Calculations on the reaction Me-amd* → CH3NC(CH2)NCH3* + H* on Si-terminated IrSi(011) (axes b < a < c) (Me-amd: N,N'-dimethylacetamidinate) with harmonic transition-state theory on optB88-vdW//rev-vdW-DF2 (remark: the same calculation in rev-vdW-DF2 missed its lab check on barriers) yield a log10 k_fwd (s⁻¹) at 200 °C of 1.3, a log10 k_fwd (s⁻¹) at 300 °C of 3.3, a log10 k_fwd (s⁻¹) at 400 °C of 4.7 and a log10(k_rev/s⁻¹) at 300 °C, per site at unit coverages of 9.5.
With RPBE, we obtain for the (10-12)[1-210] symmetric tilt grain boundary in hcp Ru (laterally clamped tension normal to the boundary at 0 K, bicrystal with 32 sites, least width 2.7 Å, boundary spacing 13 Å, 450 eV energy cutoff, clean bicrystal length as gauge length, tension counted positive) (remark: not fully relaxed) a tensile stress at 18% strain of 20.8 GPa.
With r2SCAN+rVV10, we obtain for a surface Hf atom (bonded to 5 O, and to 2 O of the adsorbate; 1.1 Å below the adsorbate-free surface's top heavy atom) beside reacted acetic acid (split into C2H3O (on Hf and O) and OH (on Hf)) on bare monoclinic HfO2(001) (coverage 0.95 per nm²) (remark: the surface is metastable, as it has a lower form; other products may be lower) a shortest Hf–O bond length of 2.00 Å, a length of the longest hafnium–oxygen bond of 2.40 Å, a shortest surface–adsorbate Hf–O distance of 2.13 Å and a longest Hf–O bond length to the adsorbate of 2.17 Å.
With PBEsol ΔSCF on r2SCAN+rVV10 geometries, we obtain for a surface Ru atom (bonded to 6 Al and 4 Ru, and to O and Si of the adsorbate; 0.2 Å above the adsorbate-free surface's top heavy atom) beside reacted Si(OEt)4 (split into C6H15O3Si (on Al and Ru) and C2H5O (on Al and Ru)) on bare RuAl(110) surface (at a coverage of 1.00/nm²) (remark: its lab check passed, but had no case like this; other products may be lower) a XPS chemical shift of Ru 3d5/2 from the substrate component of 0.31 eV.
With r2SCAN+rVV10, we obtain for a slab model of the orthorhombic Pca21 ZrO2 (110) surface (free-standing, 7 cation layers) (polar axis: c, adsorbates: none) (remark: not checked against measurements) an average bond length of 2-fold coordinated O at the surface with the lower vacuum level of 2.01 Å, a mean Bader charge on O atoms coordinated by 2 cations on the lower-vacuum-level face of -1.26 e, an average bond length of 3-fold coordinated O at the surface with the lower vacuum level of 2.12 Å and a mean Bader charge on O atoms coordinated by 3 cations on the lower-vacuum-level face of -1.32 e.
With a collision-limit estimate on ωB97M(2)//PBE0-D3(BJ), we obtain for the gas-phase reaction Hf(NMe2)3(hfac) → Hf(NMe2)3 + hfac (hfac: hexafluoroacetylacetonato) (remark: not checked against measurements) a log₁₀ of the upper-bound high-pressure-limit rate coefficient in s⁻¹ at 200 °C of -40.2, a log₁₀ of the upper-bound high-pressure-limit rate coefficient in s⁻¹ at 300 °C of -29.4 and a log₁₀ of the upper-bound high-pressure-limit rate coefficient in s⁻¹ at 400 °C of -21.9.
With r2SCAN ΔSCF on r2SCAN+rVV10 geometries, we obtain for a surface Si atom (bonded to H and 3 N; 0.2 Å below the adsorbate-free surface's top heavy atom) beside reacted EtSH (split into C2H5S (on N and Si) and H (on Si)) on β-Si3N4 (0001) surface without adsorbates (at a coverage of 0.67/nm²) (remark: its lab check passed, but had no case like this; the surface is metastable, as it has a lower form; other products may be lower) a binding energy Eb of the silicon 2p3/2 level with respect to the vacuum level of the surface without adsorbates (calibrated to one measured line) of 107.31 eV, a XPS chemical shift of Si 2p3/2 from the substrate component of 0.50 eV, a Si 2p3/2 CLS in the initial-state approximation, relative to the substrate peak of 0.40 eV and a final-state relaxation term in BE(Si 2p3/2) − BE(substrate Si 2p3/2) of 0.10 eV.
With transition-state theory on r2SCAN+rVV10, we obtain for the reaction [C6H6N]* + SiH2I2 → I* + [C6H6N]SiH2I at a full inhibitor layer of aniline (bound by aniline → C6H6N* + ½ H2; 5.4 per nm²) on bare Cu(111) (1.48 nm² cell, gas at 10 Pa) (remark: not checked against measurements; a lower path may exist; from a constrained structure, not a true saddle; with estimated vibrations) a log10(A / s⁻¹) for the reaction from the adsorbed state at 400 °C of 14.2 and a log10 of the first-order rate constant for reaction of the adsorbed species, in s⁻¹, at 400 °C of -22.5.
Calculations on an In atom (with a share of the trapped electrons; neighbours O at 2.11, 2.11, 2.14 and 2.33 Å; nearest metal In at 3.01 Å; 2.08 Å from the defect) at an O vacancy (charge 0; the missing O was bonded to 4 In; nearest metals In at 1.9 Å, In at 2.1 Å, In at 2.3 Å, In at 2.3 Å and In at 3.4 Å) in amorphous 10:1:1 indium-gallium-zinc oxide with r²SCAN (remark: such values missed their lab check, which had only other elements; a learned potential made the glass) yield a nuclear quadrupole interaction constant C_Q(¹¹⁵In) of 199 MHz and an electric field gradient asymmetry parameter of 0.33.
Calculations on Cl on O's site in amorphous In-Ga-Zn oxide (In:Ga:Zn = 1:1:2) with r²SCAN (remark: a learned potential made the glass; not checked against measurements) yield a standard deviation across sites of the reaction energy ΔE for V_O (q = +2) + ½Cl2 → filled vacancy (q = +1) at EF = E_CBM of 0.64 eV.
Calculations on the etch step (*O)HfF3 + HF(g) + H2O(g) → *OH + HfF4(g) + H2O(g) (HF breaking the last Hf-O back bond, with H2O as the proton's relay; once the site has reacted with 2 HF; Hf in place of the reacting Si atom; the site also has a dative bond to *OH) on α-cristobalite SiO2(101) slab terminated by 4.9 single Si–OH groups per nm² of surface (1.63 nm² supercell) with RPBE//r2SCAN+rVV10 (remark: not checked against measurements; the reference surface relaxed to a lower form) yield a ΔE_rxn with reactants and products at infinite separation of -0.22 eV, an energy of the separated products relative to the separated reactants for the best site found of -0.24 eV, an energy of reaction from infinitely separated reactants to surface-bound products prior to desorption of -0.45 eV and an E(both gaseous products desorbed) − E(both adsorbed) of 0.23 eV.
With scalar-relativistic Hartree-Fock, we obtain for a neutral Ge atom interacting with a neutral Sn atom in vacuum (head-on impact, CM-frame energies, lowest electronic state obtained) (remark: not checked against measurements) a minimum internuclear distance at a collision energy of 1000 eV of 0.648 Å and a minimum internuclear distance at a collision energy of 3000 eV of 0.4629 Å.
With ωB97M(2)//PBE0-D3(BJ), we obtain for the gas-phase reaction W(nPr)F5 → WF5 + nPr an enthalpy of bond dissociation at 298 K of 201.5 kJ mol⁻¹.
Calculations on an ordered monolayer of the phosphonic acid C18H39O3P (R-PO(OH)2 → RPO3H* + ½ H2, R = octadecyl) on clean Ag(111) (packing density 3.47 molecules/nm², 1 per supercell) with r2SCAN+rVV10 on rev-vdW-DF2 geometries (remark: not checked against measurements) yield an average reaction energy per adsorbate (uncoated surface and gas as reference, negative = favourable) of -2.78 eV and a φ (uncoated substrate) of 4.57 eV.
With r2SCAN-D4//ωB97X-D3(BJ), we obtain for the gas-phase dissociative electron attachment e⁻ + AsCl2(OtBu) → AsCl(OtBu) + Cl⁻ (remark: not checked against measurements) a thermochemical threshold at 0 K of -0.25 eV.
With transition-state theory on ωB97M(2)//PBE0-D3(BJ), we obtain for the gas-phase reaction W(OEt)5 → WH(OEt)4 + MeCHO (remark: not checked against measurements; the saddle lies below the separated products) a log10 k_uni (s⁻¹) in the high-pressure limit at 200 °C of -5.4, a log10 k_uni (s⁻¹) in the high-pressure limit at 300 °C of -2.1 and a log10 k_uni (s⁻¹) in the high-pressure limit at 400 °C of 0.2.
Calculations on F⁻ formation from gaseous VOF2 by electron-induced ion-pair dissociation, leaving VOF⁺ with B2GP-PLYP-D3(BJ)//ωB97X-D3(BJ) (remark: not checked against measurements) yield a thermochemical threshold at 0 K of 10.95 eV.
With DD-PBE0, we obtain for hydrogen interstitial defect in a-In-Ga-O, In/Ga = 1/1 (sample-averaged value) (remark: a learned potential made the glass; not checked against measurements) a +1/-1 charge-state transition level measured downward from the CBM (each charge at its preferred site, non-hydride configurations excluded at -1) of -0.63 eV.
With DLPNO-CCSD(T)/CBS//B3LYP-D4 plus ωB97M-V/SMD solvation, we obtain for the aqueous cleavage of the Si-Si bond of Si(SiH3)(OH)F-SiH3 (a cluster model of silicon) by water (3 further explicit waters, in pure water, associative path) (remark: this method missed its lab check) an effective activation Gibbs energy at 25 °C (maximum rise above the lowest preceding minimum, reactants included) of 95.3 kJ mol⁻¹ and a log10 of the pseudo-first-order Eyring rate constant per bond in s⁻¹ at 25 °C in pure water of -3.9.
With RPBE on rescaled r2SCAN geometries, we obtain for one boron atom captured by a single vacancy in Ti (titanium) (space group P63/mmc, No. 194) (vacancy creation plus B insertion beside 12 Ti, B2H6 dissociating to supply B and give off H2) (remark: not checked against measurements) a solution energy without ZPE correction of 1.06 eV and a heat of solution with the ZPE correction calculated in r2SCAN of 0.67 eV.
With PBE0-D3(BJ) on r2SCAN+rVV10 geometries, we obtain for the reaction Si-N + CH3OH → Si-OCH3 + H-N of one molecule with one Si-N bond in hydrogenated amorphous silicon carbonitride (SiCN:H) with 39% H (modelled as Si36N22C28H54) (lowest found in a search over such bonds) (remark: the same calculation in r2SCAN+rVV10 missed its lab check on reaction energies; the glass is a bond-switching model) a ΔEr with respect to the isolated gas molecule and the empty glass host (exothermic if < 0) of -1.81 eV.
With LAK with a full core hole on r2SCAN geometries, we obtain for an O atom (neighbours Ga at 2.03 Å (which has 5 O), In at 2.09 Å (5 O), In at 2.16 Å (4 O), Zn at 2.21 Å (4 O)) in low-density amorphous InGaZnO4 (4.75 g/cm³) (quenched structure 1, no defects, broadening of 1 eV, energy axis shifted so the ZnO peak matches experiment) (remark: not checked against measurements; a learned potential made the glass) an O K-edge absorption intensity at the top of peak 1 of 3 (as a cross section) of 0.97 Mb, a cross section at the 2nd of 3 maxima in the O K-edge NEXAFS of 0.94 Mb and a maximum cross-section of the 3rd of 3 peaks in the O K-edge absorption spectrum of 0.65 Mb.
With r²SCAN, we obtain for Ta2N (tantalum heminitride) (space group P-3m1, No. 164) (r²SCAN geometry) an average carrier speed at the Fermi level of 7.93 ×10⁵ m/s.
With r²SCAN, we obtain for a suspended (101)-oriented film, 0.59 nm in thickness, of MoSi2 (moly disilicide) (space group I4/mmm, No. 139) (conduction along [010] at 300 K, slab of 6 atomic layers cleaved to leave Si 0.99 Å above the underlying Mo plane on each face, ordered array of 7.4 F adatoms per nm² on the upper face) (remark: not checked against measurements) a ballistic-limit G/W of 3.03 G₀/nm, a ballistic conductance per unit cross-sectional area of 0.396 ×10¹⁵ S/m², a ballistic conductance per unit area normalised by its bulk value of 3.66, a conductivity relative to bulk at the same constant relaxation time of 2.63 and a ballistic conductance ratio G/G_clean (same crystallographic direction) of 0.609.